| formula | space group | case | theory | remark | surface formation energy [J/m^2] |
|---|---|---|---|---|---|
| TiNbSb (titanium niobium antimonide) | P4/nmm | (100) surface plane, 8.8 Å film | PET-OMat-S (machine-learned potential) | - | 1.58 |
| Zr5In | Cmmm | (010) surface, 13.6 Å film | r2SCAN+D3(BJ) | doubtful: it includes the strain energy of another functional's geometry | 2.06 |
| intermetallic TiPdNiSn | F-43m | (110) surface plane, 4.4 Å film | DFT-LDA | doubtful: it includes the strain energy of another functional's geometry | 1.54 |
| KNaPdS2 (potassium sodium palladium sulfide) | Cmc2_1 | (010) surface plane, 16.5 Å film | PET-OMat-S (machine-learned potential) | - | 0.48 |
| Ti3Nb2C4 (titanium niobium carbide) | C2/m | (001) surface plane, 13.1 Å film | r2SCAN+SOC | doubtful: it includes the strain energy of another functional's geometry | 2.50 |
| FePd2Cu | P4/mmm | (110) surface, 3.8 Å film | HSE06 hybrid DFT | doubtful: it includes the strain energy of another functional's geometry | 1.47 |
| CrIrNi | P21/m | (010) surface, 4.2 Å film | HSE06 hybrid DFT | doubtful: it includes the strain energy of another functional's geometry | 2.53 |
| Sc7Ge2Te2 | Imm2 | (010) surface plane, 13.7 Å film | r2SCAN+rVV10 | - | 1.64 |
| Ga4NP2Sb | P3m1 | (11-20) surface, 3.8 Å film | MACE-MPA-0 (machine-learned potential) | - | 0.23 |
| BaZnO2 (barium zinc oxide) | Pnma | (100) surface plane, 14.9 Å film | PET-OMAD-S (machine-learned potential) | - | 0.96 |
| intermetallic Mg3Sc4Cu | P4/mmm | (110) surface plane, 9.2 Å film | MACE-MPA-0 (machine-learned potential) | - | 1.03 |
| Ca2Ni3CuSi2 | P3m1 | (11-20) surface, 7.9 Å film | PET-OMat-S (machine-learned potential) | - | 1.31 |
| intermetallic Nb2W | I4/mmm | (001) surface plane, 14.6 Å film | HSE03 | doubtful: it includes the strain energy of another functional's geometry | 2.61 |
| CaYAuGe (calcium yttrium gold germanide) | F-43m | (110) surface plane, 5.0 Å film | DFT (PBEsol) | - | 0.80 |
| intermetallic Ti3Rh | Cmcm | (001) surface plane, 17.5 Å film | rev-vdW-DF2 | doubtful: it includes the strain energy of another functional's geometry | 2.23 |
| intermetallic Ir2Pt | I4/mmm | (100) surface plane, 5.5 Å film | r2SCAN meta-GGA | - | 2.70 |